First-principles data

| crystal | system | theory | remark | result |
|---|---|---|---|---|
| α-cristobalite SiO2(101) with 4.9 single silanols per nm² | reaction Ge-O-H* + GaMe3 → Ge-O-GaMe2* + CH4 (next cycle's ligand exchange; following O-H* + GeCl4 → O-GeCl3* + HCl and then O-GeCl3* + H2O → O-GeCl2(OH)* + HCl and then O-GeCl2(OH)* + H2O → O-GeCl(OH)2* + HCl and then O-GeCl(OH)2* + H2O → O-Ge(OH)3* + HCl; the grafted Ge is bonded to one O of the surface), 1.63 nm² cell | transition-state theory on HSE06-D3(BJ)//r²SCAN+rVV10 with a ωB97M-V cluster correction | r2SCAN+rVV10 missed its lab check on barriers | log10(kf/s⁻¹) at 300 °C starting from the adsorbed pre-reaction complex 5.4; log10(kf/s⁻¹) at 400 °C starting from the adsorbed pre-reaction complex 6.5 |
| β-phase Si3N4(0001) with mixed surface termination, 6.0 NH2 plus 6.0 NH per nm² | etch step (*N)2(*NH)Si(NH2) + HI(g) → (*N)2(*NH)SiI + NH3(g) (HI replacing NH2), 1.50 nm² cell | transition-state theory on ωB97M-V//r²SCAN+rVV10 | r2SCAN+rVV10 missed its lab check on barriers; a higher saddle may lie on the way; the saddle covers only a later part of the step; the saddle may be that of another motion | log10 of the rate coefficient in s⁻¹ for crossing the activation barrier from the adsorbed state, 25 °C -18.5; log10 of the rate coefficient in s⁻¹ for crossing the activation barrier from the adsorbed state, 250 °C -4.6; log10 of the rate coefficient in s⁻¹ for crossing the activation barrier from the adsorbed state, 600 °C 2.9 |
| Ge(111):H (1 H per top Ge) | etch step (*Ge)GeBr3 + HF(g) + H2O(g) → *GeH + GeBr3F(g) + H2O(g) (HF breaking the last Ge-Ge back bond, with H2O as the proton's relay), 1.25 nm² cell | transition-state theory on HSE06-D3(BJ)//r²SCAN+rVV10 | r2SCAN+rVV10 missed its lab check on barriers; a lower path may exist | log₁₀[k(25 °C)/s⁻¹] for reaction from the adsorbed complex -34.9; log₁₀[k(250 °C)/s⁻¹] for reaction from the adsorbed complex -15.1; log₁₀[k(600 °C)/s⁻¹] for reaction from the adsorbed complex -4.5 |
| OH/H-terminated Si(100)-(2×1) (one of each per dimer, all OH on the same side of the dimer row) | reaction O-H* + O-Sn(NMe2)3* → (O)2Sn(NMe2)2* + HNMe2 (later ligand exchange; following O-H* + Sn(NMe2)4 → O-Sn(NMe2)3* + HNMe2; the grafted Sn is bonded to one O of the surface), 1.18 nm² cell | transition-state theory on HSE06-D3(BJ)//r²SCAN+rVV10 | r2SCAN+rVV10 missed its lab check on barriers; may be largely strain | log₁₀[k(100 °C)/s⁻¹] for the barrier-crossing step 7.4; log₁₀[k(200 °C)/s⁻¹] for the barrier-crossing step 8.5; log₁₀[k(300 °C)/s⁻¹] for the barrier-crossing step 9.1; log₁₀[k(400 °C)/s⁻¹] for the barrier-crossing step 9.6 |